First-principles data

Formula	Symmetry	System	Method	Remark	Result
Cs2SnHgBr6	R-3	-	LDA	-	calculated occupied-unoccupied gap 0.022 eV
β-V2BaP4O14	-	-	HSE06	-	calculated occupied-unoccupied gap 3.224 eV; max. atomic spin moment m_s 1.655 μ_B
CoMgLi2F6	R3	-	LDA	-	calculated occupied-unoccupied gap 0.000 eV
copper metasilicate	Pmma	Al(Si) center, x_Al = 8.33%	r²SCAN+rVV10	not the ground state	calculated occupied-unoccupied gap 0.000 eV
TlLiSSe	C2	Cl(S) center, 1-in-10 replacement	HSE06	doubtful: a missing or small moment may come from starting with too little spin, or none	calculated occupied-unoccupied gap 0.000 eV
ordered In0.75Ga0.25Sb	I-42m	-	vdW-DF3-opt2	-	calculated occupied-unoccupied gap 0.000 eV
SnZnCoO4	Imma	Sn(Co)⁰ center, 28-atom host supercell	HSE06	doubtful: the moment doesn't fit the electron count, so bands are partly filled on this k-mesh	calculated occupied-unoccupied gap 0.000 eV; total magnetization of the cell 7.75 μ_B; max. atomic spin moment m_s 2.638 μ_B
Al6As5Sb	Pm	v(Al)⁰ center (site 2 of 6), 24-atom host supercell	AM05	-	calculated occupied-unoccupied gap 0.000 eV
MnYbSb2	P4/nmm	Pb(Sb) center (8-fold site), 1-in-16 replacement	PBEsol+SOC	4f levels left out	calculated occupied-unoccupied gap 0.000 eV
yttrium pentaphosphide	P2_1/m	Ca(Y) center, 1-in-6 replacement	N12	-	calculated occupied-unoccupied gap 0.000 eV
HgCd2Te3	Cm	-	WC	-	calculated occupied-unoccupied gap 0.139 eV
tetragonal barium peroxide	-	Si(O) center, 1-in-16 replacement	GW (G₀W₀@r²SCAN)	-	calculated occupied-unoccupied gap 2.056 eV